{"compound": "bare Mo(110) surface", "system": "surface Mo atom (bonded to 10 Mo, and to 2 Cl of the adsorbate; 0.1 Å above the adsorbate-free surface's top heavy atom) beside the adsorbed product of the step MoCl3* → MoCl2* + Cl* (earlier: MoCl5 dissociates at its bond to Cl, then the fragment gives Cl to the face), surface coverage 0.89 nm⁻²", "method": "r2SCAN+rVV10", "remark": "the product may have lower forms", "smallest bonded Mo–Mo distance [Å]": 2.70, "longest Mo–Mo bond [Å]": 3.18, "shortest surface–adsorbate Mo–Cl distance [Å]": 2.59, "distance from Mo to its farthest bonded Cl neighbour in the adsorbate [Å]": 2.62}